Calculated properties

DFT (PBEsol) predicts that Ca2MgPAs (Cmc21) has a mean electron mass of 0.34 electron masses.

DFT (PBEsol) gives ordered BeZn0.5Cd0.5S2 (Pc, No. 7) a mean electron mass of 0.28 electron masses.

DFT (r2SCAN) gives TlGa3Al2P6 (P3m1) (remark: doubtful) a mean electron mass of 0.36 electron masses.

MS-B86bl predicts that ordered Ga0.25Al0.75P0.5Sb0.5 (P-4m2, No. 115) has a mean electron mass of 0.41 electron masses.

WC predicts that Sr2Ge (Fm-3m) (remark: doubtful: the gap is so narrow that the bands may be inverted) has a mean electron mass of 0.51 electron masses.

DFT (r2SCAN) predicts that SrO3 (Aea2, No. 41) has a mean electron mass of 1.22 electron masses.

r2SCAN+D4 gives Li2CaOTe (P4/mmm, No. 123) a mean electron mass of 0.32 electron masses.

DFT (r2SCAN) gives MgBeZn2O4 (I-42m, No. 121) a mean electron mass of 0.32 electron masses.

r2SCAN+D3(BJ) gives Hf4N4AtBr3 (Fmm2) a mean electron mass of 0.48 electron masses.

DFT (LDA) predicts that ordered Sr0.5Ca0.5I1.5Br0.5 (C2/m, No. 12) (remark: doubtful) has a mean electron mass of 0.65 electron masses.

N12 gives Cs3RbC4N4 (Fmm2) a mean electron mass of 1.09 electron masses.

DFT (r2SCAN) predicts that TeAsBr (P63mc, No. 186) has a mean electron mass of 0.25 electron masses.

PBEsol+D3(BJ) gives RbHgBiBr6 (P312, No. 149) a mean electron mass of 0.77 electron masses.

r2SCAN+D3(BJ) gives AcHgO6I (P312, No. 149) a mean electron mass of 0.43 electron masses.

r2SCAN+D4 gives K2Mg2PBi (P4mm, No. 99) a mean electron mass of 0.17 electron masses.

PBEsol+D3(BJ) predicts that Cs2Rb2TeHI (Imm2) has a mean electron mass of 0.44 electron masses.